MoInO4 [Cmmm], (010) surface, 13.6 Å film / r2SCAN meta-GGA / average nearest-neighbor distance: 1.982 Å / geometric slab thickness excluding atomic radii: 12.68 Å / minimum atomic pair distance r_min: 1.888 Å
Pt5Ag6 [C2/m], (100) surface, 9.1 Å film / r2SCAN+SOC / E_vac − EF: 5.21 eV
MnFe3Co [Cm] / MEAM (force field) / compression modulus: 178 GPa
scandium germanide (Sc2Ge) [P4/nmm] / r2SCAN+rVV10 / V/N: 20.4 A^3/atom
manganese iron boride (MnFeB2) [Amm2], (010) face, slab thickness = 5.8 Å / HSE06 hybrid DFT / N(E) within ~0.2 eV of EF: 0.296 states/eV per atom / spin polarization near the Fermi level: -0.08 % / maximum local spin moment: 3.687 Bohr magnetons
Ir2Al8Ge [C2/m], (010) surface, 7.1 Å film / DFT (PBEsol) / surface energy: 1.42 J m-2
zirconium platinum selenide (Zr2Pt3Se10) [P-3m1], chlorine replacing selenium (Cl_Se) (site 4 of 5), site fraction 1/30 / r2SCAN+D3(BJ) / substitution energy: -0.67 eV
platinum bismuth sulfide (PtBiS) [P213], (001) face, slab thickness = 12.6 Å / DFT-LDA / N(E) within ~0.2 eV of EF: 0.301 states/eV per atom
In2AlBSb4 [P1], neutral indium-on-aluminum antisite (In_Al), 32-atom supercell, elemental reference states / DFT (PBEsol) / energy of formation: -0.02 eV
Sb2S2Se [C2/m], arsenic replacing sulfur (As_S) (3-fold site), site fraction 1/12 / r2SCAN+D3(BJ) / a-axis lattice constant: 14.61 Å / b-axis length: 3.825 Å / c-axis lattice parameter: 9.321 Å / mean distance between the dopant and its 3 nearest neighbours: 2.686 Å / relative change in mean atomic volume: -2.192 %
lanthanum zirconium silicide (LaZrSi) [P4/nmm] / DFT (PBEsol) / ΔEf: -0.62 eV per atom
CoCrFeO4 [Imma], Ni substituting for Fe, 1 in 4 / DFT (PBEsol) (remark: not the ground state) / N(E) within ~0.4 eV of EF: 0.690 states/eV per atom / spin polarization near the Fermi level: -24.95 % / total spin magnetic moment of the cell: 25.82 Bohr magnetons / maximum local spin moment: 3.353 Bohr magnetons
Sn2GeSi(110) surface [I-42d], 8.6 Å film with H-terminated surfaces / rev-vdW-DF2 / ionization potential: 4.66 eV
Ag3PSe4 [Pmn21] / HSE06 hybrid DFT (remark: doubtful: this method may have relaxed the cell to another structure than the given one) / theoretical widest DOS gap near the Fermi level EF: 1.311 eV / theoretical E_gap (HOMO-LUMO): 1.311 eV
HfMoN2 [P-6m2], neutral Mo-on-N antisite (next to 2 Hf and 3 Mo), 32-atom cell / DFT (PBEsol) / N(E) within ~0.4 eV of EF: 0.466 states/eV per atom
Sc5MnCu4 [P4/mmm], (110) surface, 6.7 Å film / DFT-LDA / theoretical E_gap: 0.00 eV
CaAl2O4 [P21/m], Sc substituting for Ca, 1 in 4 / WC (remark: doubtful: it includes the strain energy of another functional's geometry) / substitution energy: 1.75 eV
palladium nickel silicide (Pd3NiSi4) [Pm], zinc replacing silicon (Zn_Si) (site 2 of 4), site fraction 1/16 / DFT-LDA (remark: doubtful: it includes the strain energy of another functional's geometry) / substitution energy: 0.09 eV
Ga3Al2P3Sb2(11-20) surface [R3m], slab thickness = 6.1 Å / DFT-LDA (remark: doubtful: it includes the strain energy of another functional's geometry) / surface energy: 0.79 J m-2
intermetallic Mg2Ga [P-62m] / TM / N(E) within ~0.4 eV of EF: 0.335 states/eV per atom
indium gallium aluminum nitride (InGaAl3N5) [Cm], carbon replacing nitrogen (C_N) (next to 2 Al, 1 Ga and 1 In), site fraction 1/15 / r2SCAN meta-GGA / a-axis lattice constant: 10.55 Å / b-axis length: 3.209 Å / c-axis lattice parameter: 7.862 Å / mean distance between the dopant and its 4 nearest neighbours: 2.042 Å / relative change in mean atomic volume: 1.034 %
lead cadmium sulfide (Pb5CdS6) [C2/m], indium replacing lead (In_Pb) (site 3 of 3), site fraction 1/15 / MACE-MPA-0 (machine-learned potential) / substitution energy: 0.19 eV
indium aluminum arsenide (In5Al3As8) [Cm], neutral vacancy on the arsenic sublattice (V_As) (site 5 of 8), 32-atom supercell, elemental reference states / DFT (PBEsol) / energy of formation: 2.79 eV
WRh3 [P63/mmc] / HSE06 hybrid DFT (remark: doubtful: it includes the strain energy of another functional's geometry) / ΔEf: -0.35 eV per atom